When orthorhombic Pd4InSb in Pnma, orthorhombic is calculated with r2SCAN meta-GGA, the electric field gradient Vzz at In is 12.1 ×10²¹ V/m², the asymmetry parameter η of the In EFG tensor is 0.26, the unsigned quadrupole coupling constant (QCC) of In is 225 MHz, the highest In NQR frequency is 37.3 MHz, the electric field gradient Vzz at Sb is 12.8 ×10²¹ V/m² and the asymmetry parameter η of the Sb EFG tensor is 0.62.